HSE06 gives the Ta₂RuAl₃(101̄0) surface (space group P6₃/mmc) (13.3 Å film) a density of states within about 0.2 eV of the Fermi level of 0.463 states/eV per atom.
r2SCAN predicts that the Ta₅Rh₄Pd(110) surface (space group P4/mmm) (8.0 Å film) has a density of states within about 0.2 eV of the Fermi level of 0.953 states/eV per atom.
r2SCAN+D3(BJ)-ATM gives the NbV₂C(010) surface (space group Cmcm) (8.8 Å film) a density of states within about 0.2 eV of the Fermi level of 0.823 states/eV per atom.
r2SCAN+SOC gives the (10-11) surface of Pd2AuSn4 (space group R-3m) (3.7 Å film) a density of states within about 0.2 eV of the Fermi level of 0.657 states/eV per atom.